Q: What does DFT-r2SCAN give for Ga on Hf's site near the interface of amorphous HfO2 on amorphous In3GaZn2O8 (5.8 Å into the amorphous HfO2 from interface 2, at a site bonded to 6 O) (remark: one site in one model; a metastable level in HSE06; the same calculation in HSE06 missed its lab check)?
A: The transition level above valence band of amorphous In3GaZn2O8 (0/-1) is 0.25 eV.